DFT results

- Sc<sub>2</sub>TiSiO<sub>7</sub> in Cm, #8: SevenNet-0 (machine-learned potential) Hill shear modulus 53.78 GPa, Hill Young's modulus E<sub>H</sub> 142.3 GPa, max. Γ phonon freq. (computed cell) 948.1 cm^-1, Poisson's ratio (Voigt–Reuss–Hill average) 0.323, polycrystalline longitudinal sound velocity 7.866 km/s, speed of sound (shear waves, polycrystal) 4.021 km/s
- chalcopyrite silver indium diselenide, neutral Ag-site vacancy (V<sub>Ag</sub>), supercell size: 32 atoms: r²SCAN calculated largest energy gap near the Fermi level 0.646 eV, calculated gap between the highest occupied and lowest unoccupied levels 0.000 eV; vs lab value: undoped AgInSe2 (chalcopyrite, I-42d): band gap 1.2 eV (298 K)
- Al2PSb in P-4m2, neutral P vacancy, 32-atom cell, from the pure elements: PET-OMat-S (machine-learned potential) E<sub>form</sub> 3.48 eV
- ordered Hf<sub>0.5</sub>Zr<sub>0.5</sub>Se<sub>2</sub> in C2/m, #12, 2D sheet, 2-layer: HSE06@PBE E<sub>vac</sub> − E<sub>VBM</sub> 5.88 eV
- GeSi<sub>2</sub>N<sub>4</sub>(0 1 0) slab in P2<sub>1</sub>/m, #11, slab thickness = 7.4 Å: PBE+D3(BJ) CBM depth below vacuum 4.75 eV
- selenium in Pbam, #55, I at a substitutional site (I<sub>Se</sub>), with 12.5% iodine: GGA-PBEsol (remark: doubtful) mean density of states in a window of roughly ±0.4 eV centred on E<sub>F</sub> 0.374 states/eV per atom
- ordered Ga<sub>0.8</sub>Al<sub>0.2</sub>P<sub>0.4</sub>As<sub>0.6</sub>(1 0 0) slab in I-4m2, #119, slab thickness = 5.9 Å: DFT-LDA (remark: doubtful: it includes the strain energy of another functional's geometry) surface energy σ 0.95 J/m2
- Na<sub>2</sub>SbNbO<sub>6</sub> in Fm-3m, #225: GGA-PBE density 4.760 g/cm3, nearest-neighbor distance averaged over all atoms 2.143 Å, length of lattice vector a 7.925 Å, average distance from Na to its 12 nearest neighbors 2.802 Å
- Ni<sub>2</sub>AuCuSn<sub>4</sub> in P2/m, #10: GGA-PBEsol length of lattice vector a 5.166 Å, lattice parameter b 4.069 Å, c-axis length 7.004 Å
- BiSbTe<sub>3</sub>, 2D sheet: r²SCAN (remark: doubtful) CBM depth below vacuum 4.31 eV
- GeSc2Te4, sheet: r²SCAN E<sub>vac</sub> − E<sub>VBM</sub> 5.63 eV
- ordered Mg<sub>0.5</sub>Zn<sub>0.5</sub>O(11-20) slab in P3m1, #156, slab thickness = 9.8 Å: GGA-PBEsol E<sub>vac</sub> − E<sub>VBM</sub> 5.76 eV
- Janus SnSSe in P3m1, #156, 2D sheet, 3-layer: DFT-LDA (remark: doubtful) CBM depth below vacuum 5.39 eV
- Pt2Mo-type VNi2 in Immm, (001) surface, 7.5 Å film: DFT-LDA mean density of states in a window of roughly ±0.2 eV centred on E<sub>F</sub> 1.365 states/eV per atom
- ordered Ga<sub>0.75</sub>Al<sub>0.25</sub>Sb in Pmm2, #25, neutral Al-site vacancy (V<sub>Al</sub>), supercell size: 32 atoms: DFT-LDA average nearest-neighbor outward relaxation at the defect site -0.398 Å, maximum change in position of a host atom 0.409 Å
- ZrSi<sub>2</sub>N<sub>4</sub> in P2<sub>1</sub>/m, #11: DFT-LDA (remark: doubtful: it includes the strain energy of another functional's geometry) formation energy from the elements -1.61 eV atom⁻¹
- SnPtSe<sub>4</sub> in P-3m1, #164, neutral Sn-on-Se antisite (Sn<sub>Se</sub>) (next to 3 Sn), relative to the pure elements, supercell of 24 atoms: PET-MAD-S 1.6 (machine-learned potential) (remark: doubtful: it includes the strain energy of another functional's geometry) E<sub>form</sub> 1.90 eV
- δ-Ni<sub>2</sub>Al<sub>3</sub>(0001) slab, slab thickness = 4.9 Å: PET-OMat-S (machine-learned potential) surface energy σ 1.58 J/m2
- Al<sub>4</sub>PN<sub>2</sub>As in Amm2, #38: TPSS mean density of states in a window of roughly ±0.4 eV centred on E<sub>F</sub> 0.119 states/eV per atom
- tungsten sulfoselenide in P-6m2, #187: PBE+D3(BJ) length of lattice vector a 3.213 Å, c-axis length 24.92 Å
- ordered Na<sub>0.5</sub>Li<sub>0.5</sub>Ta<sub>0.5</sub>Nb<sub>0.5</sub>O<sub>3</sub> in C2, #5: GGA-PBEsol calculated VBM–CBM gap 3.67 eV
- Al<sub>8</sub>C<sub>3</sub>Si<sub>3</sub> in P1, #1, neutral native Si interstitial (Si<sub>i</sub>), supercell size: 28 atoms: rev-vdW-DF2 mean density of states in a window of roughly ±0.4 eV centred on E<sub>F</sub> 0.243 states/eV per atom
- indium(III) oxide(1 0 0) slab in C2/m, #12, slab thickness = 11.6 Å: GGA-PBEsol surface energy σ 0.88 J/m2
- FeCoB<sub>2</sub>(0 1 0) slab in Amm2, #38, slab thickness = 5.7 Å: SevenNet-0 (machine-learned potential) surface energy σ 2.51 J/m2
- TiCoNiAl(1 1 0) slab in P4mm, #99, slab thickness = 8.3 Å: GGA-PBEsol nearest-neighbor distance averaged over all atoms 2.423 Å, distance between the top and bottom atomic planes of the slab 6.407 Å, shortest nearest-neighbor distance 2.297 Å
- RbScO2 in R-3m, (11-20) surface, 9.6 Å film: GGA-PBE calculated direct band gap 2.414 eV
- cesium hexafluoromanganate(IV) in Fm-3m, #225: GGA-PBEsol formation energy from the elements -2.75 eV atom⁻¹
- AgAu in P4/mmm, #123: DFT-LDA density 15.52 g/cm3, nearest-neighbor distance averaged over all atoms 2.826 Å, average distance from Ag to its 12 nearest neighbors 2.847 Å, average distance from Au to its 12 nearest neighbors 2.847 Å
- TiSn<sub>3</sub>S<sub>8</sub> in R-3m, #166, neutral native Sn interstitial (Sn<sub>i</sub>), relative to the pure elements, supercell of 24 atoms: GGA-PBEsol E<sub>form</sub> -0.84 eV
- CdGeBr6 in R3: DFT-LDA calculated direct band gap 1.282 eV
- ordered Si<sub>0.5</sub>Ge<sub>0.125</sub>Sn<sub>0.375</sub> in P2, #3: GGA-PBEsol mean density of states in a window of roughly ±0.4 eV centred on E<sub>F</sub> 0.076 states/eV per atom
- ordered Hf<sub>0.25</sub>Zr<sub>0.25</sub>Ti<sub>0.5</sub>Si<sub>2</sub> in Amm2, #38, neutral Si-site vacancy (V<sub>Si</sub>) (site 4 of 6), relative to the pure elements, supercell of 36 atoms: r²SCAN E<sub>form</sub> 1.44 eV